M06 predicts that monoclinic Ga2Al8P4Sb5As (C2, No. 5) (+2% biaxial strain in the (001) plane, other dimensions held) has a calculated lowest direct band-gap energy E_dir of 1.772 eV. HSE06 predicts that tetragonal InAlSe2 (I-42d, No. 122) (at 0.5 GPa) has a calculated lowest direct band-gap energy E_dir of 2.292 eV and an orientationally averaged effective hole mass (harmonic average) of 0.446 m₀.